Calculated properties

Crystal	Symmetry	System	Theory	Result
Ag1 Al3	Cmmm	fixed CuAl3 cell	DFT (PBEsol)	density of states N(E) averaged over approximately EF ± 0.2 eV 0.343 states/eV per atom
Ag1 Pt1 Ru1 Ti1	F-43m	-	PET-OMAD-S (machine-learned potential)	polycrystalline shear modulus in the Voigt-Reuss-Hill approximation 26.63 GPa; Young's modulus E in the Hill approximation 76.54 GPa; elastic tensor component C11 206.5 GPa; elastic tensor component C12 202.1 GPa; elastic tensor component C44 78.60 GPa; ν_VRH 0.437
ordered AlAs0.75Sb0.25	P3m1	-	PET-OMAD-S (machine-learned potential)	polycrystalline shear modulus in the Voigt-Reuss-Hill approximation 31.33 GPa; Young's modulus E in the Hill approximation 80.40 GPa; elastic tensor component C11 104.0 GPa; elastic tensor component C12 43.96 GPa; elastic tensor component C13 33.82 GPa; elastic tensor component C33 125.5 GPa
Ti2CGe MAX phase	P63/mmc	+3% biaxial strain in (0001), no Poisson relaxation	DFT (PBE)	density of states N(E) averaged over approximately EF ± 0.2 eV 0.419 states/eV per atom